First-principles data

[HSE06 on r2SCAN geometries] amorphous InGaZnO4 (cooled at 270 K/ps), O atom (bonded to 3 Ga at 1.83 to 1.89 Å), defect-free, quenched sample 5 (remark: such values missed their lab check; a learned potential made the glass): ¹⁷O quadrupole coupling C_Q (eQV_zz/h) = 5.72 MHz